Q: What does hybrid DFT (HSE06) give for LiAuS(111) (Fddd) (top layer half a plane of Au, then Li, from the bulk band edges)?
A: The ionization potential (IP) is 5.55 eV.